First-principles data

- atomic F adsorbed on 4H-SiC(000-1), with one H on each top C atom, coverage 1.02 per nm²: rev-vdW-DF2//r2SCAN+rVV10 (remark: not checked against measurements; a bond of the surface opens) adsorption energy (negative if bound) -2.99 eV, adsorption energy (against half a free F2 molecule) -1.81 eV
- amorphous In-Zn oxide (In:Zn = 2:1), O atom (bonded to 3 In and 1 Zn; 3.82 Å from the defect) at an O vacancy holding one H (charge +1; as H on metal; the missing O was bonded to 2 In and 2 Zn; nearest metals In at 2.1 Å, Zn at 2.2 Å, Zn at 2.6 Å, In at 2.6 Å and Zn at 3.3 Å): r²SCAN (remark: such values missed their lab check; a learned potential made the glass) quadrupole coupling C_Q of ¹⁷O 3.01 MHz, field-gradient asymmetry η 0.14
- hydroxylated α-Al2O3(0001), with 15.3 bridging OH per nm², adsorbed product of the step O-H* + ZnEt2 → O-ZnEt* + C2H6, coverage 0.73 per nm²: r2SCAN on r2SCAN+rVV10 geometries (remark: the product may have lower forms) shift of the vacuum level by the adsorbate (relative to the adsorbate-free surface) 0.47 eV
- third transition state in the aqueous cleavage of the Si-O bond of SiF3-OSi(OH)3 (a cluster model of SiO2) by water (helped by H2PO4⁻), 3 further explicit waters, etchant at 1 mol/L, associative path; at this point: H transfer: B3LYP-D4/C-PCM Si-O distance (bond to the leaving group) 1.866 Å, magnitude of the imaginary frequency 282 cm-1
- amorphous phase of In-Ga-Zn-O with 2:1:1 cation stoichiometry, O atom (bonded to 2 In and 1 Zn at 1.90 to 2.05 Å), defect-free, quenched sample 2: HSE06 on r2SCAN geometries (remark: such values missed their lab check; a learned potential made the glass) quadrupole coupling C_Q of ¹⁷O 4.41 MHz
- an isolated pair of neutral Kr and Ba atoms, lowest electronic state found, spin-unrestricted: scalar-relativistic LDA (remark: unlike r2SCAN's) net number of unpaired spins (1.3 Å apart) 2, net number of unpaired spins (1.6 Å apart) 0.00
- OH-terminated amorphous InGaZnO4 (6.9 OH nm⁻²), surface O atom (bonded to H and In, and to Al of the adsorbate; donating an H bond to O; 2.0 Å below the adsorbate-free surface's top heavy atom) beside the adsorbed product of the step O-H* + O-AlMe2* → (O)2AlMe* + CH4 (earlier: AlMe3 monomer binds at O-H and loses Me as CH4), coverage 0.86 per nm²: HSE06 ΔSCF on r2SCAN+rVV10 geometries (remark: its lab check passed, but had no case like this; one small patch, and a learned potential made the glass; the surface is metastable, as it has a lower form; the product may have lower forms) core-level O 1s binding energy (from the vacuum level of the adsorbate-free surface, calibrated to one measured line) 536.18 eV, core-level O 1s binding-energy shift (relative to the substrate's own line) 1.64 eV
- elementary step RuCl4* + * → RuCl3* + Cl* on Ru(0001): RPBE//rev-vdW-DF2 (remark: this method puts whole depositions too far uphill) reaction energy (each species adsorbed separately) -0.12 eV
- a free-standing (10-10) film of 4 cation layers cut from wurtzite (P63mc) GaN, bare: r2SCAN+rVV10 (remark: not checked against measurements) surface energy (mean of both faces) 2.09 J/m2, energy relative to the bulk wurtzite (P63mc) phase 538.2 meV per cation, magnitude of the difference between its faces' vacuum levels 0.00 eV
- gaseous AsI3, name: arsenic triiodide: ωB97M-V without VV10//ωB97X-D3(BJ) dipole moment 0.73 D
- baddeleyite (zirconium(IV) oxide), O-site F, charge 0, spin 1/2, on the O site with 3 Zr at a mean 2.09 Å, about C1 symmetry, nucleus: Zr with 7 O at 2.06 to 2.29 Å, 5.73 Å from the atom with the most spin: DD-PBE0 on HSE06 geometries (remark: not checked against measurements) quadrupole coupling eQVzz/h of ⁹¹Zr -24.3 MHz
- antipolar orthorhombic (Pbca) HfO2 co-doped with 12.5 cat.% La and 12.5 cat.% Ta, stress-free, one quasi-random Hf24La4Ta4O64 cell: r²SCAN (remark: not checked against measurements) shortest edge of the pseudocubic cell 5.078 Å, middle edge of the pseudocubic cell 5.135 Å, longest edge of the pseudocubic cell 5.274 Å